gaseous P(SMe)3, name: tris(methanethiolato)phosphine by ωB97X-D3(BJ) -> center–ligand internuclear distance R(P–S) 2.099 Å, narrowest S–P–S angle 94 °, widest angle at phosphorus between two P–S bonds 105 °